DFT results

Formula; Symmetry; Case; Functional; Remark; Result
ordered WS1.5Se0.5; No. 8; biaxially strained by -1% in the (100) plane; GFN1-xTB (tight binding); -; mean atomic volume 17 Å³ per atom
ordered Mg0.25Cd0.25Zn0.5O; No. 156; -; MACE-MPA-0 (machine-learned potential); -; "modulus of rigidity (Hill average) 30.08 GPa; polycrystalline Young's modulus (Hill) 82.66 GPa; single-crystal elastic constant C11 152.5 GPa; single-crystal elastic constant C12 86.11 GPa; single-crystal elastic constant C13 81.79 GPa; single-crystal elastic constant C33 182.1 GPa"
MgBi2TiO6; No. 146; biaxially strained by -0.8% in the (0001) plane; PET-OMat-S (machine-learned potential); -; mean atomic volume 13 Å³ per atom
PbMgS2; No. 187; -; SCAN; doubtful; DOS within ~0.2 eV of E_F 0.117 states/eV per atom
CeRu2Si2; I4/mmm; -; PBE; without LO-TO splitting; highest phonon wavenumber at q = 0 (without LO–TO splitting) 386 cm-1
WS3; P6/mmm; at 4 GPa; PBEsol; -; mean atomic volume 26 Å³ per atom
YSc2AlN4; No. 119; -; PBE; -; conduction-band effective mass 0.24 m_e
K5PH2; No. 123; -; PBE+D3; -; mean atomic volume 33 Å³ per atom
ZrGeSiO6; P2; -; SevenNet-l3i5 (machine-learned potential); -; min. optical phonon freq. at Γ (imag. as negative) -82.90 cm-1
Pb5SeTe4; I4/mmm; -; r²SCAN; -; "unit-cell parameter a 4.578 Å; c lattice constant 32.30 Å; mass density 7.975 g/cm3; mean nearest-neighbour (NN) spacing 3.187 Å"
ZrSiC2; P63mc; -; PBEsol; -; calculated minimum direct energy gap 0.635 eV
Fe3Co3Si2; No. 160; biaxially strained by -3% in the (0001) plane; PBEsol; -; mean atomic volume 10 Å³ per atom
PbZrO3; P4mm; +1.2% biaxial strain in the (100) plane; PBEsol; -; conduction-band effective mass 0.33 m_e
ordered Hf0.5Ti0.5WSi2; No. 6; -; PBEsol; -; mean atomic volume 15 Å³ per atom
Pd5InAs; No. 123; -; PBEsol; -; calculated bandgap 0.0 eV
TiNb2TaC4; No. 10; +4.5% strain applied along the [100] axis; MACE-MPA-0 (machine-learned potential); -; mean atomic volume 11 Å³ per atom